First-principles data

formula & space group & system & theory & remark & formation enthalpy [eV] \\
\hline
BaZnCl₄ & Pbcn & neutral V_{Ba} center, 24-atom cell, from the pure elements & PBEsol & - & 10.14 \\
W₃MoS₆Te₂ & P3m1 & neutral V_{Te} center (next to 3 W), 36-atom cell, from the pure elements & r2SCAN+D3(BJ) & - & 1.47 \\
Pd3Sb2 & Ibam & neutral Sb vacancy, 30-atom cell, Pd-rich & r2SCAN+SOC & doubtful: it includes the strain energy of another functional's geometry & 1.10 \\
ZnFePO₅ & P-1 & neutral V_{Fe} center (site 1 of 2), 32-atom cell, from the pure elements & GAM & doubtful: it includes the strain energy of another functional's geometry & 4.47 \\
Pd₃Ni & P4/mmm & neutral V_{Pd} center (next to 12 Pd), 32-atom cell, Pd-rich & PBEsol & - & 1.60 \\
Si₃CSn₂ & Cm & neutral V_{Si} center (site 3 of 3), 36-atom cell, from the pure elements & PET-OMat-S (machine-learned potential) & - & 2.59 \\
SrAs & P-6m2 & neutral V_{Sr} center (site 2 of 2), 32-atom cell, As-rich & r2SCAN & - & 2.07 \\
TaPd₅Al & P4/mmm & neutral Pd_{Ta} center, 28-atom cell, from the pure elements & PBEsol & - & 1.47 \\
Ba₂TaS₂Se₂ & I4/mmm & neutral V_{Se} center, 35-atom cell, from the pure elements & r2SCAN+rVV10 & - & 3.58 \\
Y₉Al₃N₂ & P-3m1 & neutral V_{Y} center (13-fold site), 28-atom cell, from the pure elements & vdW-DF3-opt1 & doubtful: it includes the strain energy of another functional's geometry & 2.06 \\
B2 ScZn & Pm-3m & neutral Zn-on-Sc antisite, 32-atom cell, Sc-rich & PBEsol & - & 1.52 \\
Ag₅BiTe₆ & C2/m & neutral Ag_{Te} center (site 2 of 2), 36-atom cell, from the pure elements & HSE06 & doubtful: it includes the strain energy of another functional's geometry & 0.35 \\